Computed values

| Compound | System | Functional | Remark | ¹⁷⁷Hf HFC principal value A_ii (lowest in magnitude) [MHz] | Intermediate-magnitude principal value of the ¹⁷⁷Hf hyperfine tensor [MHz] | ¹⁷⁷Hf HFC principal value A_ii (greatest in magnitude) [MHz] |
|---|---|---|---|---|---|---|
| monoclinic HfO2 | complex of an Y-on-Hf substitution and a Nb-on-Hf substitution, charge -1, spin 1/2, about C1 symmetry, nucleus: Hf with 7 O at 2.04 to 2.24 Å, 3.4 Å from the atom with the most spin | HSE06 | hardly checked against measurements for such a metal; the isotropic part lacks core polarization | 16.9 | 17.6 | 18.4 |